* SiMe3Cl adsorbed on bare Ge(111), with adatoms and rest atoms (2×2), coverage 0.60 per nm², intact: r2SCAN+rVV10 d_min(Cl_ads···Ge_surf), nonbonded 3.77 Å